DFT results

At the r2SCAN meta-GGA level, F at the Ru(0001)/Ti(0001) coincidence interface (lowest-energy interstice, 1 solute/1.01 nm², 16:13 surface cells, 13.9° twist, 2.2% and 2.2% strain in Ti) (remark: not checked against measurements; an idealized interface, with no sites tried inside the Ti; a lower structure may exist; a lower, rearranged form isn't counted) shows a segregation energy from a substitutional site in bulk Ru (negative if bound) of -5.47 eV.